Simulation summary

Q: What does r2SCAN on r2SCAN+rVV10 geometries give for Ti(Hf) substitutional point defect at the 180° domain wall with (010) wall plane in FE orthorhombic Pca2_1 Hf₀.₅Zr₀.₅O₂ (with the tetragonal pattern kept and the polar layers in register, cations ordered in planes that alternate along c, charge 0, defect at (0, 0, 0) of the non-polar parent's cell, one defect per 53 Å² of wall, wall moving with oxygen staying in its cation tetrahedron) (remark: not checked against measurements)?
A: The barrier for the wall to step through the defect (easier direction) is 0.076 eV, the barrier for the wall to step through the defect (harder direction) is 0.193 eV, the highest overall climb for the wall to pass the defect (easier direction) is 0.404 eV, the highest overall climb for the wall to pass the defect (harder direction) is 0.405 eV and the barrier for the same area of wall without the defect is 0.158 eV.

Q: What does HSE06 on r2SCAN+rVV10 geometries give for Fe_Ga at the 180° domain wall parallel to (21-30) in hexagonal wurtzite GaN (an IDB* with a kink every 2½ cells, whose step moves those kinks, charge 0, one defect per 87 Å² of wall) (remark: not checked against measurements)?
A: The barrier for the wall to step through the defect (easier direction) is 1.026 eV, the barrier for the wall to step through the defect (harder direction) is 1.027 eV, the highest overall climb for the wall to pass the defect (easier direction) is 1.210 eV, the highest overall climb for the wall to pass the defect (harder direction) is 1.211 eV and the barrier for the same area of wall without the defect is 1.137 eV.

Q: What does LDA on r2SCAN+rVV10 geometries give for wurtzite ZnO with B replacing Zn at the 180° domain wall on (213̄0) (IDB* wall with one kink per 2.5 unit cells, moving by kink propagation, q = +1, wall area per defect 89 Å²) (remark: not checked against measurements; uncorrected for its images' field, which can attract the wall)?
A: The barrier for the wall to step through the defect (easier direction) is 0.625 eV, the barrier for the wall to step through the defect (harder direction) is 0.633 eV, the highest overall climb for the wall to pass the defect (easier direction) is 0.724 eV and the highest overall climb for the wall to pass the defect (harder direction) is 0.725 eV.

Q: What does r2SCAN+rVV10 give for La in place of Hf at the 180° domain wall on (010) in polar orthorhombic (Pca21) HfO2 (with the tetragonal pattern kept and the polar layers in register, at -2% biaxial strain across the polar axis, charge -1, defect at (0, 0, 0) of the non-polar parent's cell, one defect per 52 Å² of wall, wall moving with oxygen staying in its cation tetrahedron) (remark: not checked against measurements; the wall slides freely from some places; uncorrected for its images' field, which can attract the wall)?
A: The barrier for the wall to step through the defect (easier direction) is 0.032 eV, the barrier for the wall to step through the defect (harder direction) is 0.748 eV, the highest overall climb for the wall to pass the defect (easier direction) is 0.557 eV and the highest overall climb for the wall to pass the defect (harder direction) is 0.918 eV.